Computed values

## rock-salt strontium polonide
r2SCAN+rVV10 results
formation enthalpy: -1.76 eV per atom

## ZnCuAgSiTe4 [I-4]
r2SCAN+rVV10 results
formation enthalpy: -0.18 eV per atom

## ZnGeSe2 [R3m]
r2SCAN+rVV10 results
formation enthalpy: -0.43 eV per atom

## C24H22CuN4O10S2 [P-1]
r2SCAN+rVV10 results
formation enthalpy: -0.34 eV per atom

## BaYCuCoO5 [P4/nmm]
r2SCAN+U results
formation enthalpy: -2.32 eV per atom

## Sr2CuO2(CO3) [I4/m]
r2SCAN+U results
formation enthalpy: -2.29 eV per atom

## Ga3Pd5Ba2 [Ibam]
r²SCAN results
formation enthalpy: -0.68 eV per atom

## InTe3 [Cmcm]
r2SCAN+rVV10 results
formation enthalpy: -0.19 eV per atom

## Zr6FeSb2 [P-62m]
r²SCAN results
formation enthalpy: -0.55 eV per atom

## CuCaSrGe2Si [Fmmm]
r²SCAN results
formation enthalpy: -0.57 eV per atom

## Sc2OBr3 [C2/m]
r2SCAN+rVV10 results
formation enthalpy: -2.42 eV per atom

## NpKCl5 [C2/c]
r2SCAN+U results
formation enthalpy: -2.13 eV per atom

## SnAl3Nb12 [Pmmm]
r²SCAN results
formation enthalpy: -0.23 eV per atom

## ScLuO2I2 [C2/m]
r2SCAN+rVV10 results
formation enthalpy: -2.89 eV per atom

## C6H16N6NiS2 [P-1]
r2SCAN+rVV10 results
formation enthalpy: -0.10 eV per atom

## NpFe2Li2O6 [C2/m]
r2SCAN+U results
formation enthalpy: -2.23 eV per atom